crystal	case	theory	remark	result
the reaction acac* + HCOOH* → Hacac* + HCOO* on Ru(0001)	Hacac: acetylacetone (enol), acac: acetylacetonate	r²SCAN+rVV10//rev-vdW-DF2	not checked against measurements	reaction energy (each species adsorbed separately) -0.56 eV
GaAs	Au in an interstitial position	DFT-HSE06	a lower state may be missing; this method missed its lab check	highest stable charge 1 e; lowest stable charge -1 e